Ga1 Mn1 (Pm-3m) / r²SCAN+SOC / density of states N(E) averaged over approximately EF ± 0.2 eV 0.584 states/eV per atom / largest local magnetic moment (spin contribution) 3.494 μ_B / largest orbital moment magnitude on any atom 0.011 μ_B
C1 Ga2 Ti6 (P4/mmm), -2% uniaxial strain along [001] / LDA (VWN) / density of states N(E) averaged over approximately EF ± 0.2 eV 1.082 states/eV per atom
C4 Ta3 Zr1 (Cmmm) / LDA / density of states N(E) averaged over approximately EF ± 0.2 eV 0.305 states/eV per atom
Ga5 Ir1 Sc1 (P4/mmm) / HSE06 / density of states N(E) averaged over approximately EF ± 0.2 eV 0.253 states/eV per atom / polycrystalline shear modulus in the Voigt-Reuss-Hill approximation 50.97 GPa / Young's modulus (Voigt–Reuss–Hill average) 132.0 GPa / C11 205.0 GPa / C12 30.58 GPa / C13 78.00 GPa
Mo1 Si4 W1 (Cmmm) / r²SCAN+SOC / density of states N(E) averaged over approximately EF ± 0.2 eV 0.069 states/eV per atom
Ga1 Si1 Zr6 (P-6m2) / r²SCAN / density of states N(E) averaged over approximately EF ± 0.2 eV 0.572 states/eV per atom
H1 Sn1 Ti3 (Pm-3m) / PBEsol+SOC / density of states N(E) averaged over approximately EF ± 0.2 eV 1.208 states/eV per atom
Ag1 Sc2 Zn1 (P4/mmm) / WC / density of states N(E) averaged over approximately EF ± 0.2 eV 0.866 states/eV per atom / Fermi-surface average of vF 2.595 10⁵ m/s
As2 Ba1 Ni1 Ru1 (I-4m2) / PBEsol / density of states N(E) averaged over approximately EF ± 0.2 eV 0.784 states/eV per atom / polycrystalline shear modulus in the Voigt-Reuss-Hill approximation 42.11 GPa / Young's modulus (Voigt–Reuss–Hill average) 108.1 GPa / C11 145.4 GPa / C12 50.38 GPa / C13 64.46 GPa
Cu1 In1 Ni2 (I-4m2) / r²SCAN / density of states N(E) averaged over approximately EF ± 0.2 eV 0.555 states/eV per atom / Fermi-surface average of vF 5.109 10⁵ m/s / direction-averaged Drude plasma frequency 5.654 eV / basal-plane Drude plasma energy ħω_p 5.206 eV / ħω_p,c 6.458 eV / orientation-averaged ρλ product 8.618 10⁻¹⁶ Ω m²
Al2 La1 Mg6 (P4/mmm) / revTPSS (remark: doubtful) / density of states N(E) averaged over approximately EF ± 0.2 eV 0.389 states/eV per atom
Co4 Pd1 Sc5 (P4/mmm) / r²SCAN+rVV10 (remark: doubtful: the cells may be in different spin or electronic states, so their differences needn't come from the stated change) / density of states N(E) averaged over approximately EF ± 0.2 eV 0.481 states/eV per atom
Pd3 Pt2 (I4/mmm), +0.5% biaxial strain in the (110) plane / PBEsol / density of states N(E) averaged over approximately EF ± 0.2 eV 1.908 states/eV per atom / strain energy 0.457 meV/atom / average in-plane stress (σxx + σyy)/2 (tensile > 0) 0.952 GPa
Nb2 Pd1 (I4/mcm) / optB86b-vdW / density of states N(E) averaged over approximately EF ± 0.2 eV 1.120 states/eV per atom
Mo2Fe (P-3m1), at 2.5 GPa / PBEsol+SOC / density of states N(E) averaged over approximately EF ± 0.2 eV 0.859 states/eV per atom / largest local magnetic moment (spin contribution) 2.003 μ_B / largest orbital moment magnitude on any atom 0.065 μ_B
SrPt2Cd3 (P6/mmm) / PBEsol / density of states N(E) averaged over approximately EF ± 0.2 eV 0.391 states/eV per atom / polycrystalline shear modulus in the Voigt-Reuss-Hill approximation 34.99 GPa / Young's modulus (Voigt–Reuss–Hill average) 92.93 GPa / C11 114.0 GPa / C12 56.35 GPa / C13 81.39 GPa
Co2 Mn1 Sn1 (Fm-3m) / r²SCAN / density of states N(E) averaged over approximately EF ± 0.2 eV 0.434 states/eV per atom / Fermi-surface average of vF 4.862 10⁵ m/s / spin polarization ratio near the Fermi energy 17.65 % / largest local magnetic moment (spin contribution) 3.466 μ_B; vs measured: ordered moment 4 μB (L2_1, for Mn)
La3In2 (Immm), -1.2% biaxial strain in the (010) plane / rMS-RPBEl / density of states N(E) averaged over approximately EF ± 0.2 eV 0.824 states/eV per atom
Hf1 Ni1 Pd2 (I4/mmm) / PBEsol / density of states N(E) averaged over approximately EF ± 0.2 eV 0.559 states/eV per atom / Fermi-surface average of vF 3.325 10⁵ m/s / ν (Hill average) 0.324 / vL (polycrystal) 4.879 km s⁻¹ / polycrystalline shear wave velocity 2.491 km s⁻¹ / elastic Debye temperature θD 339.4 K
V3 Zn1 (Cmmm) / PBEsol / density of states N(E) averaged over approximately EF ± 0.2 eV 1.007 states/eV per atom / Fermi-surface average of vF 3.160 10⁵ m/s / polycrystalline shear modulus in the Voigt-Reuss-Hill approximation 58.77 GPa / Young's modulus (Voigt–Reuss–Hill average) 158.4 GPa / direction-averaged Drude plasma frequency 5.350 eV / orientation-averaged ρλ product 7.622 10⁻¹⁶ Ω m²
Ru1 Si1 Y1 (P4/nmm) / vdW-DF-cx / density of states N(E) averaged over approximately EF ± 0.2 eV 0.672 states/eV per atom
zirconium diselenide (P63mc), on the lattice of TiSe2 / optB88-vdW / density of states N(E) averaged over approximately EF ± 0.2 eV 0.250 states/eV per atom
Hf1 Nb2 Ru3 (P4/mmm) / HSEsol / density of states N(E) averaged over approximately EF ± 0.2 eV 0.706 states/eV per atom
Ga2 Ni1 Pd1 (P4/mmm) / HISS / density of states N(E) averaged over approximately EF ± 0.2 eV 0.267 states/eV per atom / Fermi-surface average of vF 10.12 10⁵ m/s